| Compound | Case | Method | Remark | Transition level above valence band of 4H-SiC (+1/0) [eV] | Transition level above valence band of 4H-SiC (0/-1) [eV] | Transition level above valence band of 4H-SiC (-1/-2) [eV] |
|---|---|---|---|---|---|---|
| near-interfacial C-site Si in the SiO$_2$/4H-SiC(11-20) system | interface 1, 0.5 Å deep in SiC (4H polytype), site with Si coordination number 4 | TASK | one site in one model; a metastable level in HSE06; includes a wider rearrangement of the stack; involves a charge that breaks a bond of the interface's own; the same calculation in HSE06 missed its lab check | 1.50 | 1.93 | 2.67 |